First-principles data

DFT (r2SCAN) predicts that rhombohedral Ga2NiCo4Ag in R-3m has an atomic volume of 12.2 Å³ per atom.

DFT (PBEsol) gives Ta3NbCo8Ga4 in Pm-3m (spins alternating (110) planes) an atomic volume of 12.6 Å³ per atom.

SevenNet-l3i5+D3(BJ) (machine-learned potential) predicts that BaAgCuSe2 in Cmme has an atomic volume of 23.7 Å³ per atom.

PET-OMAD-S+D3(BJ) (machine-learned potential) predicts that Zn3SSe2 in P3m1 has an atomic volume of 20.6 Å³ per atom.

MACE-MPA-0 (machine-learned potential) predicts that monoclinic In4N2PAs in Cm has an atomic volume of 21.2 Å³ per atom.

DFT (r2SCAN) predicts that rhombohedral Zn3Mg2Se3Te2 in R3m (under 1 GPa pressure) has an atomic volume of 26.1 Å³ per atom.

BEEF-vdW gives rhombohedral KClF6 in R-3m an atomic volume of 16.3 Å³ per atom.

SevenNet-0 (machine-learned potential) gives rhombohedral Rh3PO7 in R3m an atomic volume of 12.4 Å³ per atom.

DFT (PBEsol) gives hexagonal Ti2HfC2 in P6_3/mmc an atomic volume of 13.1 Å³ per atom.

PET-OMat-S (machine-learned potential) predicts that ScBN2 in C2/m has an atomic volume of 9.4 Å³ per atom.

hybrid DFT (HSE06) gives rhombohedral TaLaPb2O6 in R-3 an atomic volume of 15.6 Å³ per atom.

DFT (r2SCAN) predicts that Al3NbO7 in Pnma has an atomic volume of 12.7 Å³ per atom.

DFT (PBEsol) predicts that orthorhombic CuY in Cmcm has an atomic volume of 20.7 Å³ per atom.

r2SCAN+rVV10 gives monoclinic SnZr2HfTe8 in P2/m an atomic volume of 31.7 Å³ per atom.

BLYP predicts that trigonal NiLaO6Cl in P312 (remark: not the ground state; doubtful) has an atomic volume of 13.4 Å³ per atom.

DFT (r2SCAN) gives rhombohedral SbSnPS6 in R3 an atomic volume of 21.8 Å³ per atom.